{"formula": "Mo2AlAgO8", "sg": "P2", "xc": "DFT (PBE)", "unit cell dimension a [Å]": 4.727, "b-axis lattice constant [Å]": 5.821, "c lattice constant [Å]": 5.004, "ρ_calc [g/cc]": 5.485, "average nearest-neighbor distance [Å]": 1.871, "conventional unit cell angle β [degrees]": 90.36}